Simulation summary

Formula & Functional & Atomic volume [Å^3/atom] \\
\hline
wurtzite AlP & GGA-PBE & 20.9 \\